Calculated properties

Formula & Space group & Case & Method & Remark & Net magnetic moment [μB per atom] \\
\hline
Fe2MnPt & P-6m2 & - & optB88-vdW & - & 2.26 \\
LuVCo4 & F-43m & - & DFT-LDA & - & 0.00 \\
Co2Ag & I4/mmm & - & r²SCAN & - & 1.20 \\
MnFe3Co3Pt & Pm & 2 + 2 superlattice & GGA-PBEsol & - & 2.04 \\
CrRuFeGa & F-43m & - & r²SCAN & - & 0.78 \\
Zn2VS4 & I-4 & - & HSE & - & 0.14 \\
tetragonal FeHf$_4$Ir$_2$Mn & P4/mmm, tetragonal & 1:1 superlattice & SCAN+rVV10 & - & 0.12 \\
GdYIn2Al4 & P4/mmm & 2 + 2 superlattice & GGA-PBEsol & - & 0.87 \\
orthorhombic Cu$_3$Ni$_3$Ti$_4$ & Cmmm, orthorhombic & 1:1 superlattice & GGA-PBEsol & - & 0.07 \\
tetragonal ordered Ta$_{0.5}$Nb$_{0.5}$MnNi$_2$ & P4/mmm, tetragonal & 1:1 superlattice & rSCAN & - & 0.70 \\
orthorhombic CCoFe & P2$_1$2$_1$2, orthorhombic & 2:2 superlattice & HSE & doubtful: the cell isn't fully relaxed & 1.02 \\
tetragonal FeGa$_2$MnNi$_4$ & P4/mmm, tetragonal & - & GGA-PBEsol & - & 0.91 \\